Simulation summary

When orthorhombic LiAl (No. 51) (spin-orbit: if heavy) is calculated with DFT-r2SCAN, the logarithmic average phonon frequency ω$_{log}$ is 25.4 meV and the λ × mean-squared phonon energy from r2SCAN (SOC correction included, if any) is 242 meV².
When tetragonal AlHSe (No. 131) is calculated with DFT-r2SCAN, the net magnetization is 0.00 μB per atom.
When monoclinic CaPt$_{3}$O$_{6}$ (No. 12) is calculated with DFT-r2SCAN, the net magnetization is 0.00 μB per atom.
When trigonal Pt$_{2}$HfO$_{6}$ (No. 162) is calculated with DFT-HSE06, the calculated energy gap is 3.29 eV.